Q: What does DFT-LDA give for neutral carbon on the nitrogen site (C_N) (site 2 of 2) in Ti5CN4 (space group C2/m) (supercell size: 30 atoms)?
A: The mean density of states in a window of roughly ±0.4 eV centred on E_F is 0.351 states/eV per atom.

Task: estimate the GGA-PBE result for a neutral Mn vacancy in MnNi2In (space group Fm-3m) (32-atom cell).
Answer: mean density of states in a window of roughly ±0.4 eV centred on E_F 0.706 states/eV per atom, spin polarisation in the vicinity of the Fermi level -28.49 %, net spin magnetic moment per cell 30.54 μ_B and maximum local spin moment 3.599 μ_B

Task: estimate the r²SCAN result for HfZr7C3N5 (space group Cm).
Answer: mean density of states in a window of roughly ±0.4 eV centred on E_F 0.257 states/eV per atom and formation energy referenced to the C2/m phases of HfZr7N8 and HfZr7C8 -48.46 meV atom⁻¹

Q: What does optB88-vdW give for neutral aluminum on the lithium site (Al_Li) in LiPtAl2 (space group Fm-3m) (supercell size: 32 atoms)?
A: The mean density of states in a window of roughly ±0.4 eV centred on E_F is 0.209 states/eV per atom.

Task: estimate the r²SCAN result for molybdenum at a substitutional site (Mo_Fe) in α-Fe (on 1 of 32 sublattice sites) (remark: doubtful).
Answer: mean density of states in a window of roughly ±0.4 eV centred on E_F 0.666 states/eV per atom, spin polarisation in the vicinity of the Fermi level -30.09 %, net spin magnetic moment per cell 75.14 μ_B and maximum local spin moment 2.605 μ_B

Q: What does rev-vdW-DF2 give for zinc replacing germanium (Zn_Ge) in ordered Sn0.5Ge0.5 (space group Fmmm) (10% Zn doping, +3% biaxial strain in the (001) plane)?
A: The mean density of states in a window of roughly ±0.4 eV centred on E_F is 0.445 states/eV per atom.

Task: estimate the GGA-PBEsol result for copper replacing cobalt (Cu_Co) (next to 3 Co, 4 Fe and 5 Ni) in Fe3Co4Ni5 (space group Pm) (on 1 of 8 sublattice sites).
Answer: mean density of states in a window of roughly ±0.4 eV centred on E_F 0.859 states/eV per atom, spin polarisation in the vicinity of the Fermi level -46.21 %, net spin magnetic moment per cell 32.97 μ_B and maximum local spin moment 2.693 μ_B

Task: estimate the AM05 result for Hf2CN (space group R-3m).
Answer: mean density of states in a window of roughly ±0.4 eV centred on E_F 0.219 states/eV per atom